r2SCAN meta-GGA run on CaFe5As3 [P21/m], interstitial H atom finished: binding energy for single-H insertion = -0.53 eV, relaxation volume of one H interstitial = 2.9 Å³, H-induced change in net cell magnetic moment (one atom added) = 0.24 μB, total moment difference M_tot(host) − M_tot(host + one H atom) = -0.24 μB